Calculated properties

With GGA-PBEsol, we obtain for rhombohedral Ta₅CN₄ [R-3m, #166] (under 6 GPa) an average volume per atom of 10.4 Å^3/atom.
With r²SCAN, we obtain for hexagonal NaLaNiCuAs₂ [P-6m2, #187] ((0001) biaxial strain, ε = +0.8%) an average volume per atom of 20.5 Å^3/atom.